Simulation summary

At the r2SCAN on HSE06 geometries level, Al on Hf's site next to interstitial Cu in monoclinic HfO2 (P21/c) (charge -1, spin 1/2, about C1 symmetry, nucleus: Hf with 7 O at 2.08 to 2.28 Å and 1 Cu at 2.60 Å, 2.6 Å from the atom with the most spin) (remark: hardly checked against measurements for such a metal; this charge is never the stable one; the orbital term is left out, and may be large; the isotropic part lacks core polarization) shows an isotropic hyperfine coupling constant of ¹⁷⁷Hf of 26.4 MHz and a dipolar ¹⁷⁷Hf hyperfine coupling constant T (A∥ = a_iso + 2T) of 7.49 MHz.